| formula | case | method | remark | dopant or impurity segregation energy, bulk Cu substitutional site as zero (negative if trapped) [eV] |
|---|---|---|---|---|
| Pd at the Σ19(331)[1$\bar{1}$0] STGB in fcc Cu | substitutional for Cu in the GB plane, 1.11 nm² per solute | r2SCAN | this method missed its lab check | -0.15 |